transition-state theory on rev-vdW-DF2//r2SCAN+rVV10 predicts that H2 adsorbed on a full inhibitor layer of 1,2,4-triazole (bound by triazole + OH* → C2H2N3* + H2O; 3.4 per nm²) on amorphous SiO2 with 4.1 OH per nm² (1.45 nm² cell) (remark: r2SCAN+rVV10 missed its lab check on layers' densities and losses; one patch of a glass that a learned potential made; the slab has a lower form) has a log10 of the rate constant of molecular desorption in s⁻¹ (150 °C) of 12.8, a log10 of the rate constant of molecular desorption in s⁻¹ (250 °C) of 12.9, a log10 of the rate constant of molecular desorption in s⁻¹ (350 °C) of 13.0 and a log10 of the rate constant of molecular desorption in s⁻¹ (450 °C) of 13.0.